Simulation summary

Compound & System & Functional & Remark & Result \\
\hline
unsupported (0001)-oriented slab of 4 cation layers from the P-3m1 hexagonal polymorph of La$_2$O$_3$ & NH for O, 3 per face per 53 Å² cell, 2×2 periodicity, orientation indexed to a = 3.9 Å, b = 3.9 Å, c = 6.1 Å & r2SCAN+rVV10 & not checked against measurements; sensitive to the arrangement of H; the k-mesh can miss a band edge & χ (bulk CBM, two-surface average) 1.21 eV \\
isolated slab with 8 metal-atom layers built from bulk P21/c Hf$_{0.5}$Zr$_{0.5}$O$_2$ in the (110) orientation & alternating Hf and Zr planes, 1 O per surface per 38 Å² cell replaced by 2 Cl each & r2SCAN+rVV10 & not checked against measurements; the k-mesh can miss a band edge & electron affinity (EA) from the bulk conduction band minimum, higher-vacuum-level face 4.58 eV; electron affinity (EA) based on the bulk conduction band edge, on the side where the vacuum level is lower 4.43 eV \\
freestanding (101)-oriented tetragonal HfO$_2$ (P42/nmc) thin film with a thickness of 6 cation layers & hkl for a 3.6 × 3.6 × 5.2 Å cell, bare, 2 × (Hf → Lu) and 1 V_O per 45 Å² cell, dopants mid-slab & r2SCAN+rVV10 & not checked against measurements; includes the doped film's leaving its phase; the k-mesh can miss a band edge; 4f levels left out & electron affinity χ on the side with the higher vacuum level 3.18 eV \\